Computed values

r2SCAN+rVV10 gives InMe3 adsorbed on fluorinated anatase TiO2(001), with 4.7 terminal F per nm² (coverage 0.78 per nm², intact) (remark: the real surface's reconstruction is left out; a bond of the surface opens) a shortest bond from adsorbate In to surface F of 2.22 Å, a shortest bond from adsorbate C to surface Ti of 2.15 Å and a largest change in In-C bond length on adsorption of 0.373 Å.